Calculated properties

crystal & space group & experiment & theory & remark & result \\
\hline
alpha-tungsten monoboride & I41/amd, No. 141 & formation enthalpy -63 kJ/mol (α, tetragonal Bg α-MoB-type, 298 K) & RPBE//rev-vdW-DF2 & not checked against measurements & ΔE_f -0.36 eV per atom \\
orthorhombic IrI3 (iridium(III) iodide) & Fddd, No. 70 & - & r2SCAN+rVV10//rev-vdW-DF2 & not checked against measurements & ΔE_f (from solid Ir and I₂ gas) -0.50 eV per atom \\
cubic TiC (titanium carbide) & Fm-3m, No. 225 & formation enthalpy -185 kJ/mol, or -0.959 eV/atom (NaCl type, 298 K) & RPBE on rescaled r2SCAN geometries & - & ΔE_f -0.87 eV per atom \\
monoclinic HfBr4 (hafnium tetrabromide) & C2/c, No. 15 & - & optB88-vdW//rev-vdW-DF2 & not checked against measurements; has imaginary modes & ΔE_f (from solid Hf and Br₂ gas) -1.73 eV per atom \\
pyrite platinum diphosphide & - & - & r2SCAN+rVV10//rev-vdW-DF2 & not checked against measurements & ΔE_f (from solid Pt and black phosphorus) -0.80 eV per atom \\
orthorhombic Pd9Si2 & Pnma, No. 62 & - & r2SCAN+rVV10//rev-vdW-DF2 & counts from a falsely ferromagnetic state of an element & ΔE_f -0.45 eV per atom \\
C16 copper dialuminide & - & formation enthalpy -9.75 kcal/mol, or -0.141 eV/atom (298 K) & optB88-vdW//rev-vdW-DF2 & - & ΔE_f -0.17 eV per atom \\
monoclinic WAl4 & Cm, No. 8 & - & RPBE//rev-vdW-DF2 & - & ΔE_f -0.14 eV per atom \\
orthorhombic Rh3Si4 & Pnma, No. 62 & - & optB88-vdW//rev-vdW-DF2 & - & ΔE_f -0.61 eV per atom \\
hexagonal ZrI3 (zirconium triiodide) & P63/mcm, No. 193 & - & r2SCAN+rVV10//rev-vdW-DF2 & not checked against measurements; has imaginary modes & ΔE_f (from solid Zr and I₂ gas) -1.42 eV per atom \\
orthorhombic Mo2C (dimolybdenum carbide) & Pbcn, No. 60 & formation enthalpy -52.3 kJ/mol (orthorhombic, 298 K) & r2SCAN & - & ΔE_f -0.17 eV per atom \\
VC & Fm-3m & formation enthalpy -100.9 kJ/mol (298 K) & RPBE on rescaled r2SCAN geometries & run without spin, though r2SCAN would give the crystal moments & ΔE_f -0.48 eV per atom \\
Ni5P4 & P63mc & - & rev-vdW-DF2 & not checked against measurements & ΔE_f (from solid Ni and black phosphorus) -0.49 eV per atom \\